DFT results

With r2SCAN on r2SCAN+rVV10 geometries, we obtain for a surface Ti atom (bonded to 5 N, and to N of the adsorbate; 0.1 Å below the adsorbate-free surface's top heavy atom) beside intact adsorbed Hf(NMe2)4 on bare TiN(100) (coverage 0.86 per nm²) a Bader effective charge of titanium in the ground state of 1.76 e and an atoms-in-molecules (AIM) charge on Ti with the core vacancy present and its charge counted of 1.39 e.